Simulation summary

| Crystal | Symmetry | System | Functional | Remark | Result |
|---|---|---|---|---|---|
| hexagonal gallium mononitride | - | defect pair of a Be substitutional on Ga and an In substitutional on Ga, charge 0, spin 1/2, about C1 symmetry, nucleus: Ga with 4 N at 1.91 to 1.94 Å, 1.94 Å from the atom with the most spin | PBEsol on HSE06 geometries | - | ⁶⁹Ga quadrupole coupling constant 10.4 MHz; net unpaired spin inside the atomic Voronoi polyhedron -0.001 electrons |
| the reaction RhCl(CO)2* + Al* → Rh(CO)2* + AlCl* on Rh(100) | - | - | RPBE//rev-vdW-DF2 | this method puts whole depositions too far uphill | reaction energy for separately adsorbed reactants and products -1.01 eV |
| polar orthorhombic Hf0.5Zr0.5O2 with Ti substituting for 12.5% of the cations | - | epitaxially strained to the (001) plane of the polar phase at +2% biaxial strain, in its own lowest-energy orientation, single Hf14Zr14Ti4O64 SQS | r2SCAN+rVV10 | - | effective number of nearest neighbors of O 3.2; mean interatomic distance from O to its bonded neighbors 2.111 angstrom |
| clean (110) surface of GaAs | - | surface Ga atom (bonded to 2 As, and to 2 O of the adsorbate; 0.3 Å below the adsorbate-free surface's top heavy atom) beside intact adsorbed RuO4, adsorbate coverage of 0.74 per nm² | PBEsol ΔSCF on r2SCAN+rVV10 geometries | its lab check passed, but had no case like this; partly dissociated, with a bond stretched by over 18%; a bond of the surface opens | Ga 2p3/2 binding energy shift relative to the substrate peak -0.06 eV |
| 4H-SiC | P63mc | Be on Si's site, 4H polytype, charge -1, Cs symmetry, local vibrational mode: the highest of 3, in a phonon gap | r2SCAN | - | mode KE fraction on one C at 1.83 Å from defect Be (higher of 2 values) 0.34; kinetic energy distribution (KED) fraction for the Be atom in the defect 0.31; fraction of the mode's kinetic energy on a C atom 1.83 Å from the defect's Be atom (smaller fraction of 2 such atoms) 0.17; angle between the c axis and the displacement of the defect Be atom 34 degrees |
| gas-phase protolysis SiH(N(CH3)2)(NH2)2 + NH3 → Si(N(CH3)2)(NH2)3 + H2 | - | - | r2SCAN-D4//ωB97X-D3(BJ) | - | heat of reaction ΔH at 298 K -62.5 kJ mol⁻¹ |
| the reaction MoO2(acac)2* → MoO2(acac)* + acac* on Mo(110) precovered with 14.3 Zn per nm² | - | 1.75 nm² cell, acac: acetylacetonate | harmonic transition-state theory on rev-vdW-DF2 | this method missed its lab check on clean surfaces' barriers; DFT didn't follow the whole path; may be too fast, as any rise to the separated fragments isn't counted | log10(k1/s⁻¹), forward step, T = 200 °C 2.3; log10(k1/s⁻¹), forward step, T = 300 °C 4.3; log10(k1/s⁻¹), forward step, T = 400 °C 5.6; log10 of the reactive sticking coefficient at 300 °C -0.5 |
| α-aluminum(III) oxide | - | Co substitutional on Al, charge -1, spin 3/2, about C3 symmetry, nucleus: O with 3 Al at 1.81 to 1.92 Å and 1 Co at 1.97 Å, 1.97 Å from the atom with the most spin, mean of 3 alike | PBEsol on HSE06 geometries | - | isotropic ¹⁷O hyperfine constant A_iso -13.8 MHz; anisotropic ¹⁷O hyperfine coupling constant b (A∥ = a + 2b) -3.56 MHz; oxygen-17 quadrupole coupling constant (QCC) 1.95 MHz; net unpaired spin inside the atomic Voronoi polyhedron 0.070 electrons |